| formula | symmetry | system | functional | remark | result |
|---|---|---|---|---|---|
| InAlSbAs | R3m | on the lattice of InGaSbAs | revPBE | - | electronic DOS g(EF) 0.027 states/eV per atom |
| AuAgHg2 | #25 | - | r²SCAN | - | electronic DOS g(EF) 0.315 states/eV per atom; mean Fermi velocity ⟨vF⟩ 11.91 10⁵ m/s |
| cubic SrNbO3 | - | - | PBEsol | - | electronic DOS g(EF) 0.236 states/eV per atom |
| MoReTe4 | P-6m2 | at 6 GPa | r²SCAN | doubtful: the k-mesh, or the interpolation on it, may be too coarse | electronic DOS g(EF) 0.635 states/eV per atom |
| Ti2Se3Te | P3m1 | - | LDA | - | electronic DOS g(EF) 0.489 states/eV per atom |
| SnSSe | #164 | - | rev-vdW-DF2 | - | electronic DOS g(EF) 0.607 states/eV per atom |
| MnB | #63 | - | PBEsol | - | electronic DOS g(EF) 0.493 states/eV per atom; mean Fermi velocity ⟨vF⟩ 3.140 10⁵ m/s; spin polarisation in the vicinity of the Fermi level 4.95 %; maximum spin magnetic moment on a single atom 1.809 μB |
| NbMoSe3S | #156 | +3% (0001) biaxial strain, out-of-plane dimension fixed | LDA | - | electronic DOS g(EF) 0.539 states/eV per atom |